Calculated properties

Hf2ZrTiN4 (Cm); rSCAN (remark: doubtful: it includes the strain energy of another functional's geometry); E_f -1.99 eV atom⁻¹
rhombohedral Nb₃Ta₃Ge₂ (#155); DFT (PBE) (remark: doubtful: it includes the strain energy of another functional's geometry); E_f -0.19 eV atom⁻¹
monoclinic InNa (#12); DFT (PBE); E_f -0.09 eV atom⁻¹
TeMoO6 (P21/m); DFT (PBE) (remark: doubtful: it includes the strain energy of another functional's geometry); E_f -0.94 eV atom⁻¹
Pb3Zn3SSe5 (P3m1); DFT (PBE) (remark: doubtful: it includes the strain energy of another functional's geometry); E_f -0.51 eV atom⁻¹
tetragonal Pb₂SSe (#129); DFT-LDA; E_f -0.56 eV atom⁻¹
orthorhombic yttrium monoaluminate (YAlO₃) (#74); LAK (remark: doubtful: it includes the strain energy of another functional's geometry); E_f -3.64 eV atom⁻¹; vs measured: YAlO3 (perovskite, Pnma): formation enthalpy = -1813.4 kJ/mol (298 K)
orthorhombic Ga₂InAlSb₄ (#16); optB88-vdW; E_f 0.02 eV atom⁻¹
hexagonal Hg₂Ca₂CSe (#174); DFT (PBE); E_f -0.09 eV atom⁻¹
cubic rubidium tin tribromide (RbSnBr₃) (#221); DFT-LDA; E_f -1.41 eV atom⁻¹
monoclinic NbTaLi₂O₆ (#5); DFT-LDA (remark: doubtful: it includes the strain energy of another functional's geometry); E_f -2.90 eV atom⁻¹
rhombohedral Ga₄Ni₃Co₇Lu₄ (#166); DFT (PBE); E_f -0.42 eV atom⁻¹
Ag2Cu3NiSn2 (Pm); DFT (PBE) (remark: doubtful: it includes the strain energy of another functional's geometry); E_f 0.05 eV atom⁻¹
orthorhombic TiVSi₂ (#65); DFT (PBE); E_f -0.41 eV atom⁻¹
tetragonal AgGdSSe (#109); DFT (PBEsol); E_f -1.24 eV atom⁻¹
rhombohedral NiCoRu₂Si₈ (#160); r2SCAN meta-GGA; E_f -0.35 eV atom⁻¹